| Compound | Case | Theory | Remark | Result |
|---|---|---|---|---|
| the reaction SiI2* → SiI* + I* on Si-terminated TaSi2(10-12) precovered with 15.7 Si per nm² | 1.53 nm² cell | harmonic transition-state theory on optB88-vdW//rev-vdW-DF2 | the same calculation in rev-vdW-DF2 missed its lab check on clean surfaces' barriers; the surface itself rearranges; the layer rearranges into a lower form than its reference; the barrier may be too high, as the path starts above the reactants' lowest state; counts from the reactant's rearranged layer; the top may be too high, as its layer is in a higher form than the reactant's; the layer is metastable | log10(kf/s⁻¹) at 200 °C 7.6; log10(kf/s⁻¹) at 300 °C 8.5; log10(kf/s⁻¹) at 400 °C 9.1; 300 °C reverse rate constant per site at unit coverages, log10(k/s⁻¹) 6.7 |
| the reaction CH2CNH* → CH2CN* + H* on Co/Si-terminated CoSi2(110) | - | harmonic transition-state theory on optB88-vdW//rev-vdW-DF2 | the same calculation in rev-vdW-DF2 missed its lab check on barriers | log10(kf/s⁻¹) at 200 °C 1.3; log10(kf/s⁻¹) at 300 °C 3.4; log10(kf/s⁻¹) at 400 °C 4.9; 300 °C reverse rate constant per site at unit coverages, log10(k/s⁻¹) 7.0; log10 of the fraction of gas-phase collisions with the surface that lead to reaction at 300 °C 0.0 |
| the reaction Ir(MeCp)(chd)* → Ir(chd)* + (MeCp)* on Ir(111) precovered with 7.4 O per nm² | 1.61 nm² cell, chd: 1,3-cyclohexadiene | harmonic transition-state theory on rev-vdW-DF2 | this method missed its lab check on clean surfaces' barriers; an adsorbed state may be short-lived; the path may rise further; only an estimate, as no saddle converged; may be too fast, as any rise to the separated fragments isn't counted | log10(kf/s⁻¹) at 200 °C 2.8; log10(kf/s⁻¹) at 300 °C 4.6; log10(kf/s⁻¹) at 400 °C 5.8 |
| reaction Hf(N(CH3)2)3Cp(NH)* + H* → Hf(N(CH3)2)2Cp(NH)* + HN(CH3)2* on Hf/N-terminated HfN(100) | - | harmonic transition-state theory on optB88-vdW//rev-vdW-DF2 | the same calculation in rev-vdW-DF2 missed its lab check on barriers; a much lower path may exist; only an estimate, as no saddle converged | log10 of the site-normalized forward rate constant in s⁻¹ at unit coverages, 200 °C -8.6; log10 of the site-normalized forward rate constant in s⁻¹ at unit coverages, 300 °C -4.9; log10 of the site-normalized forward rate constant in s⁻¹ at unit coverages, 400 °C -2.3; 300 °C reverse rate constant per site at unit coverages, log10(k/s⁻¹) -1.7 |
| reaction NiCp(NO)* → Ni(NO)* + (Cp)* on Ni-terminated δ-Ni2Si(100) (axes b < a < c) | - | harmonic transition-state theory on rev-vdW-DF2 | this method missed its lab check on barriers; an adsorbate's ring lies on the surface, and has nearly left its metal | log10(kf/s⁻¹) at 200 °C 1.6; log10(kf/s⁻¹) at 300 °C 3.7; log10(kf/s⁻¹) at 400 °C 5.1 |
| the reaction CO* → C* + O* on Al/Cu-terminated θ-CuAl2(101) | - | harmonic transition-state theory on optB88-vdW//rev-vdW-DF2 | the same calculation in rev-vdW-DF2 missed its lab check on barriers | log10(kf/s⁻¹) at 200 °C 7.9; log10(kf/s⁻¹) at 300 °C 8.7; log10(kf/s⁻¹) at 400 °C 9.3; log10 of the fraction of gas-phase collisions with the surface that lead to reaction at 300 °C -2.1 |
| the reaction Ru(chd)(CO)3* → Ru(cyclo[CH2CHCHCHCHCH])(CO)3* + H* on Al-terminated RuAl(100) precovered with 4.3 C2H5 per nm² | 1.61 nm² cell, chd: 1,3-cyclohexadiene | harmonic transition-state theory on rev-vdW-DF2 | this method missed its lab check on clean surfaces' barriers; the barrier may be too high, as the path starts above the reactants' lowest state; no saddle was found on the path; may be too fast, as any rise to the separated fragments isn't counted | log10(kf/s⁻¹) at 200 °C -8.9; log10(kf/s⁻¹) at 300 °C -5.2; log10(kf/s⁻¹) at 400 °C -2.6; log10(reaction probability per collision from the gas) at 300 °C, site blocking by the layer ignored -18.1 |
| the reaction C2H2* → CHC* + H* on Al/Rh-terminated RhAl(110) precovered with 15.8 Al per nm² | 1.01 nm² cell | harmonic transition-state theory on optB88-vdW//rev-vdW-DF2 | the same calculation in rev-vdW-DF2 missed its lab check on clean surfaces' barriers; the surface itself rearranges | log10(kf/s⁻¹) at 200 °C -3.0; log10(kf/s⁻¹) at 300 °C -0.2; log10(kf/s⁻¹) at 400 °C 1.8; log10 of the fraction of gas-phase collisions with the surface that lead to reaction at 300 °C -0.2 |
| the reaction Ti(N(CH3)2)2Cl2* → Ti(N(CH3)2)Cl2* + N(CH3)2* on Si/Ti-terminated C54-TiSi2(131) (axes a < b < c) | - | harmonic transition-state theory on rev-vdW-DF2 | this method missed its lab check on barriers; it probably has a faster way to split | log10(kf/s⁻¹) at 200 °C 8.0; log10(kf/s⁻¹) at 300 °C 8.8; log10(kf/s⁻¹) at 400 °C 9.4; 300 °C reverse rate constant per site at unit coverages, log10(k/s⁻¹) -1.5; log10 of the fraction of gas-phase collisions with the surface that lead to reaction at 300 °C 0.0 |
| reaction [CH3][N]1[SiH]2[N]([CH3])[C]12[CH3]* → [CH3][N]1[Si]2[N]([CH3])[C]12[CH3]* + H* on Ni/Si-terminated NiSi(010) (axes b < a < c) | - | harmonic transition-state theory on optB88-vdW//rev-vdW-DF2 | the same calculation in rev-vdW-DF2 missed its lab check on barriers; a pose with a barely broken bond is lower; it probably has a faster way to split | log10(kf/s⁻¹) at 200 °C 9.9; log10(kf/s⁻¹) at 300 °C 11.1; log10(kf/s⁻¹) at 400 °C 11.9 |
| reaction AlCl* → Al* + Cl* on Al-terminated D023-ZrAl3(110) | - | harmonic transition-state theory on RPBE//rev-vdW-DF2 | - | log10(kf/s⁻¹) at 200 °C 8.5; log10(kf/s⁻¹) at 300 °C 9.1; log10(kf/s⁻¹) at 400 °C 9.6; 300 °C reverse rate constant per site at unit coverages, log10(k/s⁻¹) 7.4; log10 of the fraction of gas-phase collisions with the surface that lead to reaction at 300 °C 0.0 |
| the reaction SiH2I2* → SiHI2* + H* on Si-terminated tetragonal WSi2(112) precovered with 14.5 Si per nm² | 1.24 nm² cell | harmonic transition-state theory on r²SCAN+rVV10//rev-vdW-DF2 | the same calculation in rev-vdW-DF2 missed its lab check on clean surfaces' barriers; the surface itself rearranges; the layer rearranges into a lower form than its reference; an adsorbed state may be short-lived; the search may have missed a lower arrangement of the layer | log10(kf/s⁻¹) at 200 °C 8.9; log10(kf/s⁻¹) at 300 °C 9.5; log10(kf/s⁻¹) at 400 °C 10.0 |